H-covered InP(001)-2×2, neutral Te atom on P's site, one H on each dimer, 1.39 nm² cell by RPBE//r2SCAN+rVV10 (remark: r2SCAN+rVV10 missed its lab check; the dopant has lost some of that site's bonds) → segregation energy from the ninth atomic layer to the top atomic layer (a threefold site next to one anion) (negative if favourable) -0.70 eV